First-principles data

Crystal, Symmetry, System, Theory, Remark, Result
bare (-111) surface of monoclinic HfO2, -, "surface Hf atom (bonded to 5 O, and to F of the adsorbate; 1.2 Å below the adsorbate-free surface's top heavy atom) beside reacted WF6 (split into F5W (on Hf and O) and F (on Hf)), surface coverage 0.76 nm⁻²", r²SCAN+rVV10, other products may be lower, shortest bond length Hf-O 1.99 Å; longest bond length Hf-O 2.17 Å; bond length Hf-F (to the adsorbate) 2.34 Å
an isolated pair of neutral As and Br atoms, -, "lowest electronic state found, relative to the separate atoms", scalar-relativistic CCSD(T), not checked against measurements, interaction energy (2 Å apart) -1.583 eV; interaction energy (2.2 Å apart) -2.450 eV
half-reaction [AuCl2(H2O)2]⁺(aq) + 2 e⁻ → [AuCl2]⁻(aq) + 2 H2O, -, -, ωB97M-V/SMD//B3LYP-D4 with 12 explicit outer waters, the method's mean absolute error on like measurements is 0.19 V, standard reduction potential vs SHE 1.39 V
"magnesium-doped ZrO2, antipolar orthorhombic phase (Pbca), 9.38% of cation sites doped, 4.69% of oxygen sites vacant as compensation", -, "stress-free, Zr29Mg3O61 SQS supercell, one configuration", HSE06 on r²SCAN+rVV10 geometries, not checked against measurements; a more distorted form of the stress-free polar phase is lower, energy relative to the polar Pca21 phase -14.2 meV per formula unit
"clean NiSi(010) (Pnma setting, b the shortest axis)", -, "surface Si atom (bonded to 4 Ni and Si, and to Cl of the adsorbate; 0.1 Å above the adsorbate-free surface's top heavy atom) beside reacted BCl3 (split into BCl2 (on Ni and Si) and Cl (on Si)), surface coverage 0.89 nm⁻²", PBEsol ΔSCF on r²SCAN+rVV10 geometries, "its lab check passed, but had no case like this; the thin slab distorts; the surface is metastable, as it has a lower form; other products may be lower", "core-level Si 2p3/2 binding energy (from the Fermi level, calibrated to one measured line) 99.95 eV; core-level Si 2p3/2 binding-energy shift (relative to the substrate's own line) 0.18 eV"
cod adsorbed on Ru(0001), -, "cod: 1,5-cyclooctadiene", rev-vdW-DF2, this method missed its lab check on binding energies, harmonic free energy of adsorption at 10 Pa (200 °C) -1.05 eV; harmonic free energy of adsorption at 10 Pa (300 °C) -0.75 eV; harmonic free energy of adsorption at 10 Pa (400 °C) -0.44 eV
"Sc- and Ta-codoped o-HfO2 (Pca2₁), Sc at 3.12% and Ta at 3.12% of the cation sublattice", -, "stress-free, Hf30ScTaO64 SQS supercell, one configuration", DFT (LDA), not checked against measurements, Hill bulk modulus 237 GPa; Hill shear modulus 120 GPa
"lone Mo adatom on the Ti-alloyed Ta(110) surface, with Ti in 25% of top-layer sites", -, -, transition-state theory on r²SCAN+rVV10 with PBEsol's prefactor, not checked against measurements; the slab's magnetism may be an artefact; the added element's arrangement is assumed, rate per path of hopping in the easiest direction (25 °C) 4.1 s⁻¹; rate per path of hopping in the easiest direction (100 °C) 930 s⁻¹; rate per path of hopping in the easiest direction (250 °C) 460000 s⁻¹; rate per path of hopping in the easiest direction (400 °C) 1.4e+07 s⁻¹
gaseous GaMe(OAc), -, name: (acetato)(methyl)gallium, B2GP-PLYP-D3(BJ)//ωB97X-D3(BJ), not checked against measurements, vertical ionization energy 7.56 eV; adiabatic ionization energy 6.31 eV; vertical electron affinity 0.84 eV; adiabatic electron affinity 1.46 eV; anion vertical detachment energy 2.07 eV
clean (10-10)-oriented GaN surface, -, "reaction B(C2H5)3(g) → B(C2H5)2* + C2H5* (dissociative adsorption; B(C2H5)2 goes to the N atom and C2H5 to the Ga atom) at two bonded surface atoms (bare Ga and bare N), slab model with a 1.32 nm² lateral cell", rev-vdW-DF2//r²SCAN+rVV10, not checked against measurements, adsorption energy before reaction (negative if bound) -1.42 eV; reaction energy (from the separated reactants to the product) -2.46 eV
zinc blende boron monophosphide, "F-43m, #216", "antimony-for-boron substitution, +1 charge state with 1 unpaired e⁻, excluding scattering by free carriers", HSE06 (partly with r²SCAN force constants) + T-matrix and Boltzmann transport, "the same calculation in r2SCAN missed its lab check on dopants that give free carriers; leaves out scattering by the defect's spin or reorientation; from a small supercell, whose images affect the defect strongly", threshold defect concentration (lowering the lattice thermal conductivity at 300 K by 10%) 1.5e+18 cm⁻³; threshold defect concentration (lowering the lattice thermal conductivity at 300 K by 50%) 2.6e+19 cm⁻³
an S vacancy near the interface of amorphous SiO2 on monolayer MoS2, -, "1.5 Å into the monolayer MoS2 from interface 1, total charge +2, reaction: H in the S vacancy + H on a nearby anion → the vacancy + H2", HSE06+D3(BJ) + transition-state theory with a kT/h prefactor, one path at one site in one model; the H2 is bound to the site; not checked against measurements, log10 of the zero-point-corrected forward rate per second (at 125 °C) 10.5; log10 of the zero-point-corrected forward rate per second (at 400 °C) 11.7
a-In-Ga-Zn-O (In:Ga:Zn = 3:1:1) containing an H_i defect, -, "number of atoms: 168, sample index: 3", HSE06 + transition-state theory with r²SCAN prefactors, "a learned potential made the glass; the activation energy is too high, to judge by measurements; corrected for the glass's own relaxation", "log10 of the defect's diffusivity in cm²/s (charge +1, at 100 °C) -17.5; log10 of the defect's diffusivity in cm²/s (charge +1, at 200 °C) -14.0; log10 of the defect's diffusivity in cm²/s (charge +1, at 300 °C) -11.8; log10 of the defect's diffusivity in cm²/s (charge +1, at 400 °C) -10.2"
TiAl3, I4/mmm, Ir on Ti's site, RPBE on r²SCAN geometries, not checked against measurements, solution energy (against bulk Ir and bulk Ti) 0.13 eV
elementary step RhCl(CO)2* → RhCl(CO)* + CO* on Rh(111) at an Cl precoverage of 6.0 nm⁻², -, slab area 1.01 × 10⁻¹⁴ cm² per cell, harmonic transition-state theory on r²SCAN+rVV10//rev-vdW-DF2, "the same calculation in rev-vdW-DF2 missed its lab check on clean surfaces' barriers; an adsorbed state may be short-lived; the slab's lower magnetic state isn't used; may be too fast, as any rise to the separated fragments isn't counted", log10 of the forward rate constant in s⁻¹ (200 °C) 7.6; log10 of the forward rate constant in s⁻¹ (300 °C) 8.5; log10 of the forward rate constant in s⁻¹ (400 °C) 9.2
Sr4Hf3O10 member of the Ruddlesden-Popper homologous series, -, fully relaxed, DFT (LDA), not checked against measurements; the Ruddlesden-Popper cell can't hold tilts that may lower it, energy relative to 3 perovskite SrHfO3 + 1 rock-salt SrO 118.2 meV per formula unit
IrF2⁺ formation from gas-phase IrF3 (e⁻ + IrF3 → IrF2⁺ + F + 2e⁻), -, -, CCSD(T)//ωB97X-D3(BJ), not checked against measurements, thermochemical threshold energy at 0 K 13.60 eV
"Gd-substituted GaN in the layered hexagonal phase, kept flat, with Gd at 8.33% cation-site occupancy", -, "stress-free, Ga44Gd4N48 SQS supercell, one configuration", DFT-r2SCAN, not checked against measurements, lattice constant a 3.367 Å; lattice constant c 4.782 Å
gaseous SiF2(NH3), -, name: amminedifluorosilicon, r²SCAN-D4//ωB97X-D3(BJ), not checked against measurements; the ion is at best metastable, anion vertical detachment energy (the anion is in loosely held pieces) 0.95 eV
amorphous Ga2O3, -, "O atom (neighbours Ga at 1.82 Å (which has 4 O), Ga at 1.83 Å (4 O), Ga at 1.85 Å (4 O)), sample 3, generated by quenching, no defect introduced, smeared by 1 eV, energy axis anchored to the peak position measured for ZnO", r²SCAN with a full core hole, such values missed their lab check; a learned potential made the glass, onset of the O K-edge absorption (where the cross-section reaches 0.25 Mb) 533.82 eV; centroid of the O K-edge absorption (over 528 to 548 eV) 539.17 eV; peak energy of the O K-edge absorption (the only peak) 538.7 eV
BeBr⁻ formation by electron attachment to gas-phase BeBr2 with loss of a neutral bromine atom, -, -, CCSD(T)//ωB97X-D3(BJ), not checked against measurements, thermochemical threshold energy at 0 K 3.50 eV
aqueous species Co(C3H2O4)(H2O)4⁺, -, "octahedral, singlet, ligand bound by 2 carboxyl O; ligand, in any protonation state: malonate", ωB97M-V/SMD//B3LYP-D4 with no outer waters, -, intrinsic atomic orbital charge on Co 1.49 e; intrinsic atomic orbital charge on the malonate ligand -1.30 e; mean intrinsic atomic orbital charge per water ligand 0.20 e; intrinsic atomic orbital charge on the most positive H 0.452 e
tetragonal P42/nmc Hf0.5Zr0.5O2 with N occupying 3.12% of anion sites and compensating V_O on 1.56% of O sites, -, "stress-free, Hf16Zr16O61N2 SQS supercell, one configuration", DFT (LDA), the same calculation in r2SCAN+rVV10 missed its lab check, energy relative to the polar Pca21 phase 16.1 meV per formula unit
Si2N2O on Si(001), -, "Si dangling bond (backed by three Si, a centre of the Pb family) near the interface, 0.8 Å into the Si from interface 1, total charge 0, reaction: Si-H + HF → Si-F + H2", HISS, one path at one site in one model; an end point may not be fully relaxed; the path dips below its start; not checked against measurements, reaction energy (final less initial state) -0.90 eV